Computed values

B1 Y1 (R-3m) by r2SCAN+rVV10 → density of states within about 0.2 eV of the Fermi level 0.777 states/eV per atom, mean Fermi velocity 3.344 10⁵ m/s
La2Ge2Se (R-3m) by PET-OMAD-S (machine-learned potential) → elastic constant C44 35.89 GPa, Poisson's ratio (Hill average) 0.399, longitudinal speed of sound in a polycrystal 3.530 km/s, transverse speed of sound in a polycrystal 1.450 km/s, elastic Debye temperature 166.6 K
spinel MgV2O4 (Fd-3m), uniaxial strain ∥ [001]: -0.8% by r2SCAN (remark: not the ground state; doubtful: the result may have an error that comes from the set-up or the analysis) → lowest optical phonon at the zone centre (negative if imaginary) -1377 cm⁻¹
Al2 As6 Ga1 In3 (Pmm2) by evGW@r2SCAN → calculated band gap 1.28 eV
Mo4InB2P (P-6m2) by r2SCAN+D3(BJ)+SOC → volume 13.7 Å³ per atom
Ta5Fe (P4/mmm), -2.4% biaxial strain in the (100) plane by EAM (force field) → volume 16.4 Å³ per atom
As3 Bi1 Hg2 Sn2 (C2) by optB86b-vdW → density of states within about 0.4 eV of the Fermi level 0.140 states/eV per atom
ZnCd4S2Se3 (Imm2) by PBEsol → mean electron effective mass 0.08 electron masses
VNi2Zn (P4/mmm) by WC → formation energy -0.25 eV per atom
Ni2 O6 Sb1 Sc1 (R3) by r2SCAN+rVV10 (remark: not the ground state) → calculated band gap 2.36 eV
Al4 Nb2 Sc1 (I4/mmm) by r2SCAN → resistivity from phonons at 300 K (in the basal plane) 23.84 μΩ cm, resistivity from phonons at 300 K (along c) 20.32 μΩ cm, electron-phonon coupling constant λ 0.273, electrons' mean free path at 300 K 9.238 nm
Li1 O6 Rb5 (Imm2) by MACE-MPA-0 (machine-learned potential) → elastic Debye temperature 157.2 K
As2 Mg4 O1 (I4/mmm) by LDA → volume 15.9 Å³ per atom
Cl4 O4 Sc3 V1 (Fmm2) by LDA → net magnetic moment 0.17 μB per atom
antiperovskite Ca3SnO (Pm-3m) by r2SCAN0 → calculated band gap 1.23 eV
Fe1 Ni4 (Immm) by PET-OMat-S (machine-learned potential) → bulk modulus 181 GPa
Ag1 F6 Ga1 Sn1 (P312), P = 5 GPa by PBEsol → volume 14.0 Å³ per atom
Ag1 Cu2 Li2 (I4/mmm) by BEEF-vdW → volume 14.2 Å³ per atom
Cu1 Ge1 P1 Se1 (R3m) by LDA → volume 19.8 Å³ per atom
BeZnTe2 (Pmn21), +1.2% uniaxial strain along [001] by r2SCAN0 → calculated band gap 3.59 eV
Hf3 P4 Sc1 Ti4 (I4mm) by v2-sregTM → density of states within about 0.4 eV of the Fermi level 0.542 states/eV per atom
BaSrZn3O5 (Amm2) by PBEsol → lowest optical phonon at the zone centre (negative if imaginary) -185.3 cm⁻¹
Cd1 Hg1 S2 (I-42d), (100) plane strained biaxially by +0.5% by r2SCAN-L → energy relative to the unstrained cell 0.097 meV/atom, mean in-plane stress, positive in tension 0.187 GPa
O4 Sb1 Sc1 (P21/c) by r2SCAN+D3(BJ) → mean electron effective mass 0.48 electron masses